First-principles data

At the TPSS level, Al6AsSb5 (space group C2) shows a theoretical bandgap energy of 1.21 eV.
At the OFR2 level, FeCo₂SiGe (space group #51) shows a theoretical bandgap energy of 0.00 eV.
According to GGA-PBEsol, a (110)-oriented SrTcO₃ surface (space group #12) (10.4 Å thin film) has a theoretical bandgap energy of 0.52 eV.
At the r²SCAN level, a (010)-oriented V₅Ge surface (space group #65) (12.2 Å thin film) shows a theoretical bandgap energy of 0.00 eV.
According to HISS, a (110)-oriented slab of Cu₄Al (roughly 12 Å in thickness, a {210} face of the cubic parent, outermost copper substituted with platinum) has a theoretical bandgap energy of 0.00 eV.
According to GGA-PBEsol, BaYTeSeH (space group Pmmm) has a theoretical bandgap energy of 0.98 eV.
At the r²SCAN level, the (10-10) surface of In2S (space group P31m) (22.8 Å film) shows a theoretical bandgap energy of 0.00 eV.
At the sX-LDA level, HfTaIr₆ (space group #225) shows a theoretical bandgap energy of 0.00 eV.